When Mo$_4$Nb (I4/m, #87) is calculated with GGA-PBEsol, the D(E) averaged from about 0.2 eV below to about 0.2 eV above E$_F$ is 0.529 states/eV per atom.
We ran OFR2 on a (0001) film of Co$_9$Ta$_2$W (about 12 Å thick ({111} on the underlying cubic axes), with Ir for the outermost Co) and found that its D(E) averaged from about 0.2 eV below to about 0.2 eV above E$_F$ is 0.807 states/eV per atom.
We ran GGA-PBEsol on a (100)-oriented FeTi$_2$ surface (I4/mmm, #139) (8.9 Å film) and found that its D(E) averaged from about 0.2 eV below to about 0.2 eV above E$_F$ is 1.290 states/eV per atom, its spin polarization ratio near the Fermi energy is -10.44 % and its highest spin moment of any atom is 1.465 μ_B.
When a (100)-oriented La$_2$PdRh$_2$ surface (P4/mbm, #127) (11.0 Å film) is calculated with optB86b-vdW, the D(E) averaged from about 0.2 eV below to about 0.2 eV above E$_F$ is 0.405 states/eV per atom.
We ran MS0 on a (100)-oriented Au$_2$Si$_2$Th surface (I4/mmm, #139) (6.5 Å film) and found that its D(E) averaged from about 0.2 eV below to about 0.2 eV above E$_F$ is 0.522 states/eV per atom.
When a (11$\bar{2}$0)-oriented InS$_2$Te surface (R$\bar{3}$m, #166) (13.2 Å film) is calculated with HSE, the D(E) averaged from about 0.2 eV below to about 0.2 eV above E$_F$ is 0.198 states/eV per atom.
We ran r²SCAN on a (11$\bar{2}$0)-oriented CuGe$_2$La$_2$Pd surface (P$\bar{6}$m2, #187) (6.4 Å film) and found that its D(E) averaged from about 0.2 eV below to about 0.2 eV above E$_F$ is 0.751 states/eV per atom.
We ran r²SCAN on the (11-20) surface of CoPdNi5 (R3m) (5.0 Å film) and found that its D(E) averaged from about 0.2 eV below to about 0.2 eV above E$_F$ is 0.892 states/eV per atom, its spin polarization ratio near the Fermi energy is -59.02 % and its highest spin moment of any atom is 2.098 μ_B.
We ran HISS on a (10-10) film of GeNi$_6$Zn$_2$ (about 12 Å thick (on the ordered crystal's own axes), with Au for the outermost Ni) and found that its D(E) averaged from about 0.2 eV below to about 0.2 eV above E$_F$ is 0.385 states/eV per atom.
When V2NbTa2C5 (I4/mmm) is calculated with GGA-PBEsol, the D(E) averaged from about 0.2 eV below to about 0.2 eV above E$_F$ is 0.459 states/eV per atom, the polycrystalline shear modulus in the Voigt-Reuss-Hill approximation is 217.5 GPa, the Young's modulus (Voigt–Reuss–Hill average) is 533.2 GPa, the C$_{11}$ is 606.8 GPa, the C$_{12}$ is 239.4 GPa and the C$_{13}$ is 128.1 GPa.
When a (100)-oriented CSnTi$_3$ surface (P4/mbm, #127) (5.9 Å film) is calculated with GGA-PBEsol, the D(E) averaged from about 0.2 eV below to about 0.2 eV above E$_F$ is 1.293 states/eV per atom.
We ran r2SCAN+SOC on BaPdZnAl (R3m) and found that its D(E) averaged from about 0.2 eV below to about 0.2 eV above E$_F$ is 0.639 states/eV per atom and its mean Fermi speed is 5.244 10⁵ m/s.